First-principles data

WHf3S8 (P-6m2) | HSE06+D3(BJ) (remark: without LO-TO splitting) | highest optical phonon frequency at Γ 427 1/cm
Ti3TaIn2 (P4/mmm), under an applied pressure of 10 GPa | DFT-r2SCAN (remark: without LO-TO splitting) | highest optical phonon frequency at Γ 274 1/cm